* molybdenum mononitride (space group #194), -0.8% isotropic strain within the (0001) plane: DFT-r2SCAN density of electronic states g(E) within roughly 0.2 eV on either side of the Fermi level 0.345 states/eV per atom, E(ε) − E(0) 2.878 meV per atom, ⟨σ∥⟩ (tension positive) -5.963 GPa